{"formula": "orthorhombic Ga3AlAs3P", "sg": "Amm2", "xc": "r2SCAN", "electron effective mass [m_e]": 0.10}
{"formula": "monoclinic intermetallic Ta3Nb2Ru5", "sg": "P2/m", "case": "[001]–[010] shear strain: +2.25%", "xc": "PBE", "density of states within about 0.2 eV of the Fermi level [states/eV per atom]": 0.610, "energy relative to the unstrained cell [meV/atom]": 2.520, "shear stress [GPa]": 2.244}
{"formula": "tetragonal PbSrTi2O6 (lead strontium titanium oxide)", "sg": "P4mm", "xc": "MACE-MPA-0 (machine-learned potential)", "lowest optical phonon at the zone centre (negative if imaginary) [cm⁻¹]": -78.57}
{"formula": "fluorite-type CoSi2", "sg": "Fm-3m", "case": "+1% uniaxial strain along [111]", "xc": "GFN1-xTB (tight binding)", "lowest optical phonon at the zone centre (negative if imaginary) [cm⁻¹]": 302.1}
{"formula": "hexagonal MoVS4 (molybdenum vanadium sulfide)", "sg": "P-6m2", "xc": "rev-vdW-DF2", "magnetic moment [μB/atom]": 0.12}
{"formula": "hexagonal MoReS4 (molybdenum rhenium sulfide)", "sg": "P-6m2", "xc": "r²SCAN+rVV10", "magnetic moment [μB/atom]": 0.15}
{"formula": "wurtzite magnesium sulfide", "xc": "PBEsol", "static dielectric constant": 6.7, "experiment": "MgS (rock salt, Fm-3m): static permittivity = 11"}
{"formula": "GaAlPSb", "sg": "Pmm2", "xc": "HSE06", "remark": "doubtful: the step to a band edge, which was taken from another method's bands, may not hold here", "calculated smallest direct gap [eV]": 1.028}